We ran RPBE on In segregant at the N-terminated Mo(110)/TiN(111) coincidence interface (one solute atom per 0.98 nm², matched at 14:13 surface cells, rotated by 0.8°, TiN strained by 0.2% and -2.7%) (remark: the same calculation in r2SCAN missed its lab check; an idealized interface, with no sites tried inside the TiN; the fracture surfaces are metastable) and found that its Rice-Wang strengthening energy per solute atom (positive = strengthening, negative = embrittling), solute remaining on the TiN surface is -2.24 eV. We ran RPBE on Co substituting for Si at the coincidence interface of tetragonal WSi2(110) with Ti-terminated TiN(111) (one solute atom per 0.71 nm², matched at 4:9 surface cells, rotated by 0.2°, TiN strained by 1.2% and 0.4%) (remark: the same calculation in r2SCAN missed its lab check; an idealized interface, with no sites tried inside the TiN; the conductor would break within itself first) and found that its Rice-Wang strengthening energy per solute atom (positive = strengthening, negative = embrittling), solute remaining on the WSi2 surface is -0.83 eV. We ran PBEsol on Ca at the Σ7 (321)[-111] symmetric tilt grain boundary in bcc Mo (one solute atom per 0.93 nm²) (remark: only its sign in r2SCAN was checked against measurements) and found that its ΔW_sep per solute atom (Rice-Wang), as-cleaved solute site, negative for embrittlement is -1.58 eV. We ran r²SCAN on Mg substituting for Al at the Σ5 (310)[001] symmetric tilt grain boundary in θ-CuAl2 (one solute atom per 0.91 nm²) (remark: not checked against measurements) and found that its Rice-Wang strengthening energy per solute atom (positive = strengthening, negative = embrittling), solute in its most stable site on either fracture surface is 0.09 eV, its work of separation with solute minus that without, per area (solute at the most stable site of either fracture surface) is 0.02 J/m² and its surface segregation energy from a substitutional site in bulk CuAl2, solute at its most stable site on either fracture surface (negative if bound) is -0.32 eV. We ran r²SCAN on Cu substituting for Ni at the coincidence interface of Pnma NiSi(010) with Ta-terminated WC-type TaN(0001) (one solute atom per 1.42 nm², matched at 5:19 surface cells, rotated by 7.4°, TaN strained by 3.5% and -3%) (remark: this method missed its lab check; an idealized interface, with no sites tried inside the TaN; the host has moments that may be an artifact; the conductor would break within itself first) and found that its Rice-Wang strengthening energy per solute atom (positive = strengthening, negative = embrittling), solute remaining on the NiSi surface is -0.24 eV and its change in ideal work of separation per unit area on solute segregation, solute remaining on the NiSi surface is -0.03 J/m². When Ge at the Σ11 (113)[1-10] symmetric tilt grain boundary in fcc Ir (one solute atom per 0.86 nm²) is calculated with r²SCAN (remark: only its sign was checked against measurements), the Rice-Wang strengthening energy per solute atom (positive = strengthening, negative = embrittling), solute in its most stable site on either fracture surface is -2.11 eV and the work of separation with solute minus that without, per area (solute at the most stable site of either fracture surface) is -0.39 J/m². We ran r²SCAN on the Σ5 (210)[001] symmetric tilt coincidence-site-lattice boundary in CsCl-type RuAl with Cu occupying the Ru site (one solute atom per 1.19 nm²) (remark: not checked against measurements; the host has moments that may be an artifact) and found that its Rice-Wang strengthening energy per solute atom (positive = strengthening, negative = embrittling), solute in its most stable site on either fracture surface is -0.55 eV, its work of separation with solute minus that without, per area (solute at the most stable site of either fracture surface) is -0.07 J/m² and its surface segregation energy from a substitutional site in bulk RuAl, solute at its most stable site on either fracture surface (negative if bound) is -0.50 eV. We ran r²SCAN on Mn at the Mo/TaN coincidence phase boundary, (110) plane of Mo against the N-terminated (0001) plane of WC-type TaN (one solute atom per 1.05 nm², matched at 15:14 surface cells, rotated by 0.4°, TaN strained by 1.4% and -0.7%) (remark: this method missed its lab check; an idealized interface, with no sites tried inside the TaN; the fracture surfaces are metastable) and found that its Rice-Wang strengthening energy per solute atom (positive = strengthening, negative = embrittling), solute remaining on the TaN surface is -1.65 eV and its change in ideal work of separation per unit area on solute segregation, solute remaining on the TaN surface is -0.25 J/m². We ran PBEsol on Co replacing Si at the Σ11 (113)[1-10] STGB in fluorite-structure NiSi2 (one solute atom per 0.72 nm²) (remark: not checked against measurements; the cut leaves faces that lie above the crystal's plain ones) and found that its ΔW_sep per solute atom (Rice-Wang), as-cleaved solute site, negative for embrittlement is 1.45 eV. We ran PBEsol on As substituting for Si at the metastable form of the coincidence interface of C54 TiSi2(001) with N-terminated wurtzite AlN(000-1) (one solute atom per 0.79 nm², matched at 4:9 surface cells, rotated by 0.1°, AlN strained by 2.5% and 1.9%, with a the shortest axis and c the longest) (remark: the same calculation in r2SCAN missed its lab check; an idealized interface, with no sites tried inside the AlN; the clean interface may be only metastable; a lower, rearranged form isn't counted; may depend strongly on the coverage; the conductor would break within itself first; the fracture surfaces are metastable) and found that its Rice-Wang strengthening energy per solute atom (positive = strengthening, negative = embrittling), solute remaining on the TiSi2 surface is -0.53 eV. We ran RPBE on Ru substituting for Ni at the (011) twin boundary in MnP-type NiSi (one solute atom per 0.66 nm²) (remark: not checked against measurements) and found that its Rice-Wang strengthening energy per solute atom (positive = strengthening, negative = embrittling), solute in its most stable site on either fracture surface is 0.19 eV. We ran r²SCAN on the Rh(111)/Si-terminated 3C-SiC(111) coincidence interface containing Ta (one solute atom per 0.75 nm², matched at 4:3 surface cells, rotated by 30°, SiC strained by 0.7% and 0.7%) (remark: this method missed its lab check; an idealized interface, with no sites tried inside the SiC; the conductor would break within itself first; includes a transfer of charge that parted faces wouldn't have) and found that its Rice-Wang strengthening energy per solute atom (positive = strengthening, negative = embrittling), solute remaining on the SiC surface is 3.80 eV and its change in ideal work of separation per unit area on solute segregation, solute remaining on the SiC surface is 0.81 J/m². We ran r²SCAN on B segregant at the coincidence interface between Rh(111) and β-Si3N4(0001) (one solute atom per 1.56 nm², matched at 25:3 surface cells, rotated by 30°, Si3N4 strained by 2% and 2%) (remark: this method missed its lab check; an idealized interface, with no sites tried inside the Si3N4; the fracture surfaces are metastable; the host has moments that may be an artifact; includes a transfer of charge that parted faces wouldn't have) and found that its Rice-Wang strengthening energy per solute atom (positive = strengthening, negative = embrittling), solute remaining on the Si3N4 surface is 0.68 eV and its change in ideal work of separation per unit area on solute segregation, solute remaining on the Si3N4 surface is 0.07 J/m². When C11b WSi2 with Mo substituted on Si sites at the (112)[1-10] symmetric tilt grain boundary (one solute atom per 0.82 nm²) is calculated with r²SCAN (remark: not checked against measurements), the Rice-Wang strengthening energy per solute atom (positive = strengthening, negative = embrittling), solute in its most stable site on either fracture surface is 0.12 eV, the work of separation with solute minus that without, per area (solute at the most stable site of either fracture surface) is 0.02 J/m² and the surface segregation energy from a substitutional site in bulk WSi2, solute at its most stable site on either fracture surface (negative if bound) is -2.70 eV. We ran PBEsol on Ge segregated at the Σ3 (111)[1-10] symmetric tilt grain boundary in fcc Rh (one solute atom per 0.75 nm²) (remark: only its sign in r2SCAN was checked against measurements) and found that its Rice-Wang strengthening energy per solute atom (positive = strengthening, negative = embrittling), solute in its most stable site on either fracture surface is -0.90 eV. We ran r²SCAN on Zr segregant at the N-terminated Rh(111)/TiN(111) coincidence interface (one solute atom per 1.00 nm², matched at 16:13 surface cells, rotated by 13.9°, TiN strained by -0.4% and -0.4%) (remark: this method missed its lab check; an idealized interface, with no sites tried inside the TiN; the host has moments that may be an artifact) and found that its Rice-Wang strengthening energy per solute atom (positive = strengthening, negative = embrittling), solute remaining on the TiN surface is -0.07 eV and its change in ideal work of separation per unit area on solute segregation, solute remaining on the TiN surface is -0.01 J/m². When P replacing Cu at the metastable variant of the coincidence interface between θ-CuAl2(001) with Al termination and WC-type TaN(0001) with N termination (one solute atom per 1.08 nm², matched at 3:15 surface cells, rotated by 15°, TaN strained by 0.1% and -3.7%) is calculated with PBEsol (remark: the same calculation in r2SCAN missed its lab check; an idealized interface, with no sites tried inside the TaN; the clean interface may be only metastable; a lower structure may exist; the fracture surfaces are metastable; a lower, rearranged form isn't counted; may depend strongly on the coverage; the conductor would break within itself first), the Rice-Wang strengthening energy per solute atom (positive = strengthening, negative = embrittling), solute remaining on the CuAl2 surface is -0.48 eV. We ran RPBE on the C54 TiSi2(001)/TiN(111) (Ti-terminated) coincidence interface with C at a substitutional Si site (one solute atom per 1.38 nm², matched at 7:19 surface cells, rotated by 4.2°, TiN strained by -3.1% and -3.6%, with a the shortest axis and c the longest) (remark: the same calculation in r2SCAN missed its lab check; an idealized interface, with no sites tried inside the TiN; the host has moments that may be an artifact; the interface was relaxed in a higher electronic state; the fracture surfaces are metastable; the conductor would break within itself first) and found that its Rice-Wang strengthening energy per solute atom (positive = strengthening, negative = embrittling), solute remaining on the TiSi2 surface is -0.87 eV. When Sn substituting for Si at the (113) twin boundary in C54 TiSi2 (one solute atom per 0.72 nm², with a the shortest axis and c the longest) is calculated with PBEsol (remark: not checked against measurements; the fracture surfaces are metastable), the Rice-Wang strengthening energy per solute atom (positive = strengthening, negative = embrittling), solute in its most stable site on either fracture surface is -0.63 eV. When vanadium at the Σ5 (310)[001] symmetric tilt grain boundary in fcc copper (one solute atom per 0.81 nm²) is calculated with RPBE (remark: only its sign in r2SCAN was checked against measurements), the ΔW_sep per solute atom (Rice-Wang), as-cleaved solute site, negative for embrittlement is 0.84 eV. We ran r²SCAN on interfacial Ni in the coincidence cell of Cu(111) on Ta-terminated trigonal Ta2N(0001) (one solute atom per 0.72 nm², matched at 13:9 surface cells, rotated by 13.9°, Ta2N strained by -1.2% and -1.2%) (remark: this method missed its lab check; an idealized interface, with no sites tried inside the Ta2N; the conductor would break within itself first) and found that its Rice-Wang strengthening energy per solute atom (positive = strengthening, negative = embrittling), solute remaining on the Ta2N surface is 0.14 eV and its change in ideal work of separation per unit area on solute segregation, solute remaining on the Ta2N surface is 0.03 J/m².